DFT results

crystal, space group, case, theory, remark, result
C11H17NSe3, P1, -, r²SCAN+D4, doubtful: the cell isn't fully relaxed, directional harmonic mean hole mass ⟨1/mh*⟩⁻¹ 5.879 m0
AsB4P2Sb, #6, -, GFN1-xTB (tight binding), -, average volume per atom 13 A^3/atom
La2CoAg, P21/m, -0.75% uniaxial strain along [010], r2SCAN meta-GGA, -, first-shell La bond distance (max.) 2.964 Å
HfReSe3Te, #6, -, HSE03, -, calculated band gap 0.0 eV
ordered Cd0.25Hg0.25Zn0.5Te, #38, Cm order with 46% unlike pairs, DFT (PBEsol), -, heat of formation -0.3 eV/atom
UO3 (uranium trioxide), #19, -, HSE06+BSE, doubtful, lowest direct exciton binding energy 0.806 eV; photon energy of the first optically allowed exciton resonance 3.195 eV; refractive index at 589 nm including excitonic effects 2.475
kesterite copper cadmium germanium selenide, -, -, PET-OMAD-S (machine-learned potential), -, heat of formation -0.3 eV/atom
ReSe2Te2V, #187, -, DFT (PBEsol), -, net magnetic moment μ 0.1 μB/atom